DFT results

Ca2Au4Zn3Al [P-4m2] by r2SCAN => unscreened intraband plasma energy 5.11 eV, minimum unscreened ħω_p over polarizations 3.98 eV, lowest bulk plasmon energy 8.23 eV, plasmonic figure of merit −ε′/ε″ at 633 nm 1.3, solar-weighted absorptance of an optically thick sample 23 %, luminous transmittance T_lum for a 10 nm thin film 33 %
AlZr3 [Pmmn] by r2SCAN => unscreened intraband plasma energy 2.76 eV, minimum unscreened ħω_p over polarizations 2.28 eV, lowest bulk plasmon energy 16.05 eV, solar-weighted absorptance of an optically thick sample 40 %, luminous transmittance T_lum for a 10 nm thin film 19 %, hyperbolic bandwidth 0.00 eV
C2FY4 [Imma] by r2SCAN => unscreened intraband plasma energy 2.86 eV, minimum unscreened ħω_p over polarizations 2.56 eV, lowest bulk plasmon energy 12.63 eV, solar-weighted absorptance of an optically thick sample 66 %, luminous transmittance T_lum for a 10 nm thin film 52 %, hyperbolic bandwidth 0.00 eV
PtSc2Si2 [Immm] by r2SCAN => unscreened intraband plasma energy 4.13 eV, minimum unscreened ħω_p over polarizations 2.63 eV, lowest bulk plasmon energy 17.49 eV, plasmonic figure of merit −ε′/ε″ at 633 nm 0.03, solar-weighted absorptance of an optically thick sample 48 %, luminous transmittance T_lum for a 10 nm thin film 35 %
ZrPd6Sn [P4/mmm] by r2SCAN => unscreened intraband plasma energy 3.36 eV, minimum unscreened ħω_p over polarizations 3.19 eV, solar-weighted absorptance of an optically thick sample 40 %, luminous transmittance T_lum for a 10 nm thin film 12 %, hyperbolic bandwidth 0.00 eV, average interband dielectric loss factor ε″ over the 800–2500 nm band 31
AsTe [I4/mmm] by r2SCAN+rVV10 => unscreened intraband plasma energy 7.90 eV, minimum unscreened ħω_p over polarizations 7.62 eV, lowest bulk plasmon energy 17.84 eV, plasmonic figure of merit −ε′/ε″ at 633 nm 2.1, solar-weighted absorptance of an optically thick sample 18 %, luminous transmittance T_lum for a 10 nm thin film 23 %
Ba2Ge4NiZn3 [P-4m2] by r2SCAN => unscreened intraband plasma energy 4.19 eV, minimum unscreened ħω_p over polarizations 2.59 eV, lowest bulk plasmon energy 12.33 eV, solar-weighted absorptance of an optically thick sample 41 %, luminous transmittance T_lum for a 10 nm thin film 27 %, hyperbolic bandwidth 0.00 eV
MgHf4SnC2 [P-6m2] by r2SCAN => unscreened intraband plasma energy 3.81 eV, minimum unscreened ħω_p over polarizations 1.64 eV, lowest bulk plasmon energy 17.16 eV, plasmonic figure of merit −ε′/ε″ at 633 nm 0.26, solar-weighted absorptance of an optically thick sample 46 %, luminous transmittance T_lum for a 10 nm thin film 33 %
Ca4Mg3Ir2 [C2/m] by r2SCAN => unscreened intraband plasma energy 3.21 eV, minimum unscreened ħω_p over polarizations 2.69 eV, lowest bulk plasmon energy 8.96 eV, plasmonic figure of merit −ε′/ε″ at 633 nm 0.53, solar-weighted absorptance of an optically thick sample 41 %, luminous transmittance T_lum for a 10 nm thin film 42 %
AgInMgSc [F-43m] by r2SCAN => unscreened intraband plasma energy 5.05 eV, lowest bulk plasmon energy 11.68 eV, plasmonic figure of merit −ε′/ε″ at 633 nm 0.13, solar-weighted absorptance of an optically thick sample 43 %, luminous transmittance T_lum for a 10 nm thin film 38 %, average interband dielectric loss factor ε″ over the 800–2500 nm band 25
AcInMgZn2 [I-4m2] by r2SCAN => unscreened intraband plasma energy 4.54 eV, lowest bulk plasmon energy 11.57 eV, solar-weighted absorptance of an optically thick sample 41 %, luminous transmittance T_lum for a 10 nm thin film 21 %, hyperbolic bandwidth 0.00 eV, average interband dielectric loss factor ε″ over the 800–2500 nm band 32
LaZn13 [Fm-3c] by r2SCAN => unscreened intraband plasma energy 4.34 eV, lowest bulk plasmon energy 12.48 eV, plasmonic figure of merit −ε′/ε″ at 633 nm 0.04, solar-weighted absorptance of an optically thick sample 34 %, luminous transmittance T_lum for a 10 nm thin film 10 %, average interband dielectric loss factor ε″ over the 800–2500 nm band 38
IrSn2Y2 [C2/m] by r2SCAN => unscreened intraband plasma energy 2.84 eV, minimum unscreened ħω_p over polarizations 2.27 eV, lowest bulk plasmon energy 14.69 eV, solar-weighted absorptance of an optically thick sample 51 %, luminous transmittance T_lum for a 10 nm thin film 29 %, hyperbolic bandwidth 0.00 eV
Sr2Ag4InGe3 [P-4m2] by r2SCAN => unscreened intraband plasma energy 4.90 eV, minimum unscreened ħω_p over polarizations 4.19 eV, lowest bulk plasmon energy 12.23 eV, plasmonic figure of merit −ε′/ε″ at 633 nm 1.1, solar-weighted absorptance of an optically thick sample 36 %, luminous transmittance T_lum for a 10 nm thin film 51 %
AuCaPtSr [Amm2] by r2SCAN => unscreened intraband plasma energy 4.14 eV, minimum unscreened ħω_p over polarizations 3.30 eV, lowest bulk plasmon energy 1.23 eV, extent of the optically clear region above the plasmon energy 0.00 eV, solar-weighted absorptance of an optically thick sample 52 %, luminous transmittance T_lum for a 10 nm thin film 31 %
ordered SrMg0.5Zn1.5Si2 [P-4m2] by r2SCAN => unscreened intraband plasma energy 4.62 eV, minimum unscreened ħω_p over polarizations 1.54 eV, lowest bulk plasmon energy 13.57 eV, solar-weighted absorptance of an optically thick sample 48 %, luminous transmittance T_lum for a 10 nm thin film 25 %, hyperbolic bandwidth 0.43 eV
FeRuSi2 [P4/mmm] by r2SCAN => unscreened intraband plasma energy 4.38 eV, lowest bulk plasmon energy 23.96 eV, solar-weighted absorptance of an optically thick sample 50 %, luminous transmittance T_lum for a 10 nm thin film 28 %, average interband dielectric loss factor ε″ over the 800–2500 nm band 22
LuO6PoRa2 [Fm-3m] by r2SCAN => unscreened intraband plasma energy 2.40 eV, lowest bulk plasmon energy 1.04 eV, interband absorption onset energy 1.70 eV, extent of the optically clear region above the plasmon energy 0.66 eV, solar-weighted absorptance of an optically thick sample 79 %, luminous transmittance T_lum for a 10 nm thin film 77 %
Al2GaPt9 [P4/mmm] by r2SCAN => unscreened intraband plasma energy 4.24 eV, minimum unscreened ħω_p over polarizations 3.92 eV, lowest bulk plasmon energy 21.69 eV, solar-weighted absorptance of an optically thick sample 41 %, luminous transmittance T_lum for a 10 nm thin film 10 %, hyperbolic bandwidth 0.00 eV
Ta4CoB [P4/mcc] by r2SCAN => unscreened intraband plasma energy 2.83 eV, minimum unscreened ħω_p over polarizations 2.61 eV, lowest bulk plasmon energy 21.51 eV, plasmonic figure of merit −ε′/ε″ at 633 nm 0.03, solar-weighted absorptance of an optically thick sample 40 %, luminous transmittance T_lum for a 10 nm thin film 19 %
Au2Cu2Ge [C2/m] by r2SCAN => unscreened intraband plasma energy 6.78 eV, minimum unscreened ħω_p over polarizations 5.67 eV, lowest bulk plasmon energy 12.31 eV, plasmonic figure of merit −ε′/ε″ at 633 nm 0.60, solar-weighted absorptance of an optically thick sample 31 %, luminous transmittance T_lum for a 10 nm thin film 25 %
CaPd2Sc2 [P4/mbm] by r2SCAN => unscreened intraband plasma energy 3.29 eV, lowest bulk plasmon energy 10.10 eV, plasmonic figure of merit −ε′/ε″ at 633 nm 0.44, solar-weighted absorptance of an optically thick sample 43 %, luminous transmittance T_lum for a 10 nm thin film 43 %, hyperbolic bandwidth 0.00 eV
Fe5NiSi2 [P-4m2] by r2SCAN => unscreened intraband plasma energy 5.62 eV, minimum unscreened ħω_p over polarizations 5.45 eV, lowest bulk plasmon energy 19.98 eV, plasmonic figure of merit −ε′/ε″ at 633 nm 0.05, solar-weighted absorptance of an optically thick sample 41 %, luminous transmittance T_lum for a 10 nm thin film 23 %
La2Ni4GaP3 [P-4m2] by r2SCAN => unscreened intraband plasma energy 3.88 eV, minimum unscreened ħω_p over polarizations 2.92 eV, lowest bulk plasmon energy 15.90 eV, solar-weighted absorptance of an optically thick sample 49 %, luminous transmittance T_lum for a 10 nm thin film 33 %, hyperbolic bandwidth 0.00 eV